We ran the free ion's multiplets on DyICl2 (space group C2/m) and found that its theoretical free-ion effective moment per f ion at room temperature is 10.6 μB.